Task: estimate the DFT (PBEsol) result for the band of the Si-Cl stretch of Cl bonded to Si (one mode per cell) at the reacting site before the step H(g) + Cl* → HCl(g) (at a surface Si atom) on Cl-covered Si(110) surface (1.3 nm² supercell) (remark: not checked against measurements).
Answer: absolute IR intensity A per cell (E-field perpendicular to the surface) 6.0 km/mol

Task: estimate the DFT (PBEsol) result for the band of the rock of CH3 bonded to C (mixed with the rock of CH2 bonded to C and N; the 4th highest in wavenumber of 4 such; one mode per cell) at the reacting site after the step Hf(NEtMe)4 → Hf(NEtMe)3* + NEtMe* on bare beta-Si3N4 (0001) (1.5 nm² supercell) (remark: not checked against measurements; the product may have lower forms).
Answer: absolute IR intensity A per cell (E-field perpendicular to the surface) 0.1 km/mol

Q: What does rev-vdW-DF2 give for the band of the Si-C stretch of CH3 bonded to Si (mixed with the motion of the slab's own bonds; one mode per cell) at the reacting site after the step O-H* + SiMe3Cl → O-SiMe3* + HCl on a-SiO2 surface at a coverage of 4.1 OH/nm² (1.5 nm² supercell) (remark: not checked against measurements; one small patch, and a learned potential made the glass; the product may have lower forms; less sure, as it couples to atoms that were held)?
A: The absolute IR intensity A per cell (E-field perpendicular to the surface) is 6.0 km/mol.

Task: estimate the DFT (PBEsol) result for the band of the O-H stretch of OH bonded to Hf (one mode per cell) at the reacting site before the step O-H* + HfCl4 → O-HfCl3* + HCl on hydroxylated monoclinic HfO2(-111), with 2.3 terminal OH and 2.3 bridging OH per nm² (1.3 nm² cell) (remark: not checked against measurements).
Answer: absolute IR intensity A per cell (E-field perpendicular to the surface) 10 km/mol